* Ni4ZnAl3 (P4/mmm), (110) surface, 6.1 Å film: AM05 (remark: doubtful: it includes the strain energy of another functional's geometry) surface energy 2.06 J/m²
* Ni₄P₂Ti (P4₂/mnm), (001) facet, 3.5 Å thick film: DFT-PBEsol surface energy 2.15 J/m²
* RuAsSe (P21/c), (100) surface, 11.2 Å film: DFT-r2SCAN surface energy 1.11 J/m²
* CoLaSb₂ (P4/nmm), (101) facet, 4.0 Å thick film: DFT-r2SCAN surface energy 0.77 J/m²
* La3AgAl3Ge2 (P-62m), (10-10) surface, 12.6 Å film: DFT-r2SCAN surface energy 0.92 J/m²
* AlIn₄P₅ (I4̄m2), (100) facet, 8.2 Å thick film: r2SCAN+D4 (remark: doubtful: it includes the strain energy of another functional's geometry) surface energy 0.86 J/m²
* MgHg4STe4 (Imm2), (010) surface, 9.1 Å film: DFT-r2SCAN surface energy 0.17 J/m²
* BCo₆Sn₂ (Fm3̄m), (111) facet, 8.6 Å thick film: SevenNet-0 (machine-learned potential) surface energy 1.42 J/m²
* LiAgSO4 (I-4), (100) surface, 7.6 Å film: DFT-r2SCAN surface energy 0.37 J/m²
* Pb₂S₃Sn₂Te (P1̄), (100) facet, 20.7 Å thick film: DFT-HSE06 (remark: doubtful: it includes the strain energy of another functional's geometry) surface energy 0.24 J/m²
* Cd₂RaSb₂ (P3̄m1), (112̄0) facet, 12.0 Å thick film: PET-MAD-S 1.6 (machine-learned potential) surface energy 0.48 J/m²
* AlGa₂Sr (Pnma), (010) facet, 10.4 Å thick film: DFT-HSE06 (remark: doubtful: it includes the strain energy of another functional's geometry) surface energy 0.95 J/m²
* Cu₂LaP₂ (P4/nmm), (100) facet, 6.3 Å thick film: DFT-PBEsol surface energy 1.02 J/m²
* Ba₂H₆Os (Fm3̄m), (111) facet, 4.6 Å thick film: MACE-MPA-0 (machine-learned potential) surface energy 0.37 J/m²
* HgTe₂Zn (I4̄2d), (110) facet, 11.1 Å thick film: Stillinger-Weber (force field) surface energy 0.56 J/m²
* InSnSb (P3m1), (11-20) surface, 4.3 Å film: DFT-HSE06 (remark: doubtful: it includes the strain energy of another functional's geometry) surface energy 0.34 J/m²